According to HSE06+D3, a nanosheet of rhombohedral Ta2Cr2O11 (space group R-3m) (1-layer slab) has an ionization energy of 9.44 eV.